Simulation summary

With r²SCAN+D3(BJ)-ATM, we obtain for RhAsTe (P213) (remark: doubtful) an average high-frequency dielectric constant of 21.63 and a polarization-averaged long-wavelength refractive index of 4.651.
Calculations on C2F6O3 (P-1) (at 4.5 GPa) with HSE06+D3(BJ) yield a softest optical mode frequency at q = 0 (negative if unstable) of 54.44 cm-1.
Calculations on TaNi3Al2 (P4/mmm) with DFT-PBEsol yield a ρλ along the c-axis of 11.74 10⁻¹⁶ Ω m².
Calculations on Rb4CsI5 (Immm) with DFT-PBEsol yield a harmonic mean of the directional hole effective masses of 1.080 m_e, a polycrystalline shear modulus in the Voigt-Reuss-Hill approximation of 5.07 GPa, a VRH Young's modulus of 13.14 GPa, a polycrystalline Poisson's ratio ν (Hill average) of 0.297, a longitudinal sound speed in the polycrystalline material of 2.181 km s⁻¹ and a vt (polycrystal) of 1.173 km s⁻¹.
Calculations on SnSrCs2Cl6 (Fm-3m) with PET-MAD-S 1.6 (machine-learned potential) yield a softest optical mode frequency at q = 0 (negative if unstable) of -69.55 cm-1.
With r²SCAN+D3(BJ), we obtain for TaHf3Se6Te2 (P2/m) (remark: without LO-TO splitting) an ω_max(Γ) of 233 cm-1.
With DFT-r2SCAN, we obtain for HgCu2SiSe2Te2 (Fmm2) a lattice constant a of 8.436 Å, a lattice parameter b of 8.490 Å, a lattice parameter c of 11.29 Å, a calculated density of 6.314 g cm⁻³ and an average nearest-neighbor distance of 2.460 Å.
With DFT-PBEsol, we obtain for GaIn2PSb2 (P3m1) a B0 of 51 GPa.
Calculations on In2Mg6O (P4/mmm) with DFT-PBEsol yield a softest optical mode frequency at q = 0 (negative if unstable) of 84.38 cm-1, a phonon-limited basal-plane resistivity at 300 K of 15.67 μΩ·cm, a phonon-limited electrical resistivity ρc at 300 K of 15.69 μΩ·cm, an electron-phonon coupling strength λ of 0.490 and an electronic mean free path at T = 300 K of 9.224 nm.
With MACE-MPA-0 (machine-learned potential), we obtain for SiGeO4 (P1) (+1% biaxial strain in the (100) plane, other dimensions held) a strain energy per atom of 0.721 meV per atom and a mean in-plane stress σ∥ (positive = tensile) of 0.800 GPa.
Calculations on Li2Ba2BiAs (P-6m2) with DFT-PBEsol yield a harmonic mean of the directional hole effective masses of 0.225 m_e, a polycrystalline shear modulus in the Voigt-Reuss-Hill approximation of 25.03 GPa, a VRH Young's modulus of 60.25 GPa, an elastic constant C11 of 72.20 GPa and an elastic constant C12 of 16.31 GPa.
With DFT-PBEsol, we obtain for YPt3B2 (P6/mmm) a basal-plane resistivity scaling figure of merit (ρ0λ) of 13.75 10⁻¹⁶ Ω m², a ρλ along the c-axis of 5.288 10⁻¹⁶ Ω m², a polycrystalline Poisson's ratio ν (Hill average) of 0.316, a longitudinal sound speed in the polycrystalline material of 5.064 km s⁻¹, a vt (polycrystal) of 2.628 km s⁻¹ and a Debye temperature from elastic wave velocities of 364.9 K.
With r²SCAN+SOC, we obtain for SnV6Sb (Pm-3) a density of states within about 0.2 eV of the Fermi energy of 1.022 states/eV per atom.
With r²SCAN+rVV10+SOC, we obtain for PtNi2Si4 (R-3m) (at 3 GPa) a mean atomic volume of 13.3 Å^3/atom.
Calculations on WMo3O12 (P1) with HISS+SOC yield a calculated VBM–CBM gap of 3.43 eV.
With rVV10, we obtain for CrSe2 (P-3m1) a density of states within about 0.2 eV of the Fermi energy of 0.606 states/eV per atom, a mean Fermi velocity ⟨vF⟩ of 3.654 10⁵ m/s, a spin polarization near EF of 66.95 % and a maximum spin magnetic moment on a single atom of 2.515 μ_B.